DFT results

Experimentally, Ta2N (hexagonal) has a formation enthalpy of -272.4 kJ/mol (298 K). With PET-OMat-S (machine-learned potential), we obtain for Ta2N (P63/mmc) an enthalpy of formation of -0.68 eV per atom.
Calculations on Ta5MoCN5 (P3m1, No. 156) with PBEsol yield an electrical resistivity at 300 K of 40.3 μΩ-cm.
Calculations on V$_{3}$Co$_{4}$Zn (R$\bar{3}$m) (fixed Ti$_{3}$Co$_{4}$Zn cell) with BEEF-vdW yield an electronic DOS in a window of about ±0.2 eV centered on the Fermi energy of 0.789 states/eV per atom, a spin polarization P close to the Fermi level of 91.02 % and a maximum spin magnetic moment on a single atom of 1.242 μB.
Calculations on ordered Mg$_{0.25}$Cd$_{0.75}$O (Cmmm) with r²SCAN yield a lowest zone-center optical phonon frequency (negative if imaginary) of 97.18 cm^-1.
Calculations on Zr$_{4}$C$_{3}$P (Pm$\bar{3}$m) with WC yield an enthalpy of formation of -0.92 eV per atom.
With r²SCAN, we obtain for Au$_{3}$Mn$_{2}$ (I4/mmm) (remark: not the ground state) an enthalpy of formation of -0.30 eV per atom.
With r2SCAN+D3(BJ)-ATM, we obtain for Zr$_{8}$LiPdAg$_{2}$ (I4/mmm) (shear strain of +1.5% between the [100] and [001] directions) an electronic DOS in a window of about ±0.4 eV centered on the Fermi energy of 0.669 states/eV per atom, a strain-induced change in total energy of 0.869 meV atom⁻¹ and a σ$_{shear}$ of 0.916 GPa.
Calculations on In$_{2}$AlBN$_{4}$ (Amm2) with r2SCAN+D4 (remark: doubtful: it includes the strain energy of another functional's geometry) yield an enthalpy of formation of -0.48 eV per atom.
Calculations on MnAlIn (Imma) with HSE06 (remark: not the ground state) yield an electronic DOS in a window of about ±0.4 eV centered on the Fermi energy of 0.386 states/eV per atom, a spin polarization P close to the Fermi level of -11.69 %, an arithmetic mean of the Voigt and Reuss shear moduli of 34.94 GPa, a Young's modulus (Voigt–Reuss–Hill average) of 85.42 GPa, a Γ-point frequency of the computational cell's topmost phonon branch of 283.5 cm^-1 and a maximum spin magnetic moment on a single atom of 3.954 μB.
With r²SCAN, we obtain for Zn$_{4}$OTe$_{3}$ (P$\bar{4}$3m) (+3% (001) biaxial strain) (remark: without LO-TO splitting) a highest Γ-point phonon frequency of 321 cm^-1.
Calculations on cubic ZnS (under uniaxial strain of -2% in the [001] direction) with r²SCAN yield a strain-induced change in total energy of 1.420 meV atom⁻¹ and a uniaxial stress (tension positive) of -1.133 GPa.
With PBE0, we obtain for ordered Al$_{2}$Se$_{1.5}$S$_{1.5}$ (P1) an arithmetic mean of the Voigt and Reuss shear moduli of 22.36 GPa, a Young's modulus (Voigt–Reuss–Hill average) of 54.46 GPa, a Γ-point frequency of the computational cell's topmost phonon branch of 450.3 cm^-1, an alloy formation enthalpy from the Cc parent compounds Al$_{2}$Se$_{3}$ and Al$_{2}$S$_{3}$ of 5.467 meV atom⁻¹, a VRH Poisson's ratio of 0.218 and a polycrystalline P-wave velocity of 4.486 km s⁻¹.
With LDA, we obtain for Cu2ZnSnS4 (I-4) (+3.6% biaxial strain in the (001) plane) a strain-induced change in total energy of 12.78 meV atom⁻¹ and an average in-plane normal stress (+ tensile, − compressive) of 3.028 GPa.
With Tersoff (force field), we obtain for ordered Si$_{0.25}$Ge$_{0.75}$ (R3m) (remark: without LO-TO splitting) a highest Γ-point phonon frequency of 435 cm^-1.
With r²SCAN, we obtain for CaNiPN (P4/nmm) an electronic DOS in a window of about ±0.2 eV centered on the Fermi energy of 0.373 states/eV per atom.
With PBEsol, we obtain for Zr$_{2}$FeZn (P4/mmm) a lowest zone-center optical phonon frequency (negative if imaginary) of 105.9 cm^-1.
With r²SCAN, we obtain for Rb$_{2}$Sc$_{2}$F$_{4}$Br$_{3}$Cl (I4mm) (-3% (001) biaxial strain) a relative change in the (001) interplanar spacing of 1.608 %.
Calculations on Na2CdZrO4 (I-4) with HSE06 yield a calculated E$_{g}$ (direct) of 4.529 eV.
Calculations on InAu$_{2}$ZnGa (P3m1) with PBEsol (remark: without LO-TO splitting) yield a highest Γ-point phonon frequency of 159 cm^-1.
Calculations on LiY$_{2}$AuO$_{2}$Te$_{2}$ (P$\bar{4}$m2) with MACE-MPA-0 (machine-learned potential) yield a lowest zone-center optical phonon frequency (negative if imaginary) of 34.92 cm^-1.
Calculations on W$_{2}$RuNi (P4/mmm) with PBEsol yield an electronic DOS in a window of about ±0.2 eV centered on the Fermi energy of 0.558 states/eV per atom, a mean Fermi velocity ⟨v$_{F}$⟩ of 5.095 10⁵ m/s, an arithmetic mean of the Voigt and Reuss shear moduli of 137.0 GPa, a Young's modulus (Voigt–Reuss–Hill average) of 358.1 GPa, a single-crystal elastic constant C11 of 406.7 GPa and a single-crystal elastic constant C12 of 303.5 GPa.
Calculations on ZrRhAl2 (Cmcm) with PBEsol+DMFT yield a maximum dynamically screened moment of a d shell in the paramagnetic state of 0.034 μB, a maximum short-time (τ = 0) d-shell moment of 1.147 μB and a m*/m$_{band}$ of 1.018.
With vdW-DF, we obtain for CsHF$_{2}$ (R$\bar{3}$m) a single-crystal elastic constant C11 of 26.43 GPa, a single-crystal elastic constant C12 of 15.90 GPa, a single-crystal elastic constant C13 of 16.82 GPa, a single-crystal elastic constant C33 of 26.39 GPa and a single-crystal elastic constant C44 of -1.56 GPa.
With optPBE-vdW, we obtain for In4Se3S3 (Cm) (remark: doubtful) a hole conductivity effective mass (directional harmonic mean) of 1.023 m_0.
When unstrained ZnSnSb2 (chalcopyrite, I-42d) is measured, a = 6.28, c = 12.56 Å and the density is 5.752 g/cm³ (X-ray). Calculations on chalcopyrite ZnSnSb$_{2}$ (under uniaxial strain of -3% in the [110] direction) with r²SCAN yield an a-axis lattice constant of 6.220 angstrom, a c-axis lattice parameter of 12.85 angstrom, a volumetric mass density of 5.717 g/cc, an avg. NN distance r$_{NN}$ of 2.669 angstrom, a min. Sb–1NN distance of 2.621 angstrom and a longest Sb–X distance (X = first-shell neighbor) of 2.833 angstrom.
Calculations on HgCd$_{4}$SeTe$_{4}$ (R3m) (+0.75% (0001) biaxial strain) with Stillinger-Weber (force field) (remark: without LO-TO splitting) yield a highest Γ-point phonon frequency of 232 cm^-1.
With r2SCAN+SOC, we obtain for Sc$_{3}$Sn (P6$_{3}$/mmc) a volume per atom of 22.8 Å3/atom.
With HSEsol, we obtain for AlBN$_{2}$ (P3m1) (-0.5% (0001) biaxial strain) a calculated energy gap of 5.39 eV.
With AM05, we obtain for scheelite-type YVO$_{4}$ a lowest zone-center optical phonon frequency (negative if imaginary) of 146.6 cm^-1.
With PBEsol, we obtain for ordered IrGa$_{0.5}$Al$_{0.5}$ (P4/mmm) (remark: without LO-TO splitting) a highest Γ-point phonon frequency of 370 cm^-1.
Calculations on Mg$_{3}$Y$_{6}$Cu$_{2}$Ni (Cmmm) (+0.5% (010) biaxial strain) with HSE06 yield a calculated energy gap of 0.00 eV.
Calculations on YNbSe$_{4}$ (I4$_{1}$/a) with PBEsol (remark: doubtful: the cell is unstable against strain in DFT) yield a single-crystal elastic constant C11 of 86.49 GPa, a single-crystal elastic constant C12 of 62.99 GPa, a single-crystal elastic constant C13 of 42.07 GPa, a single-crystal elastic constant C33 of 75.20 GPa and a single-crystal elastic constant C44 of -1.19 GPa.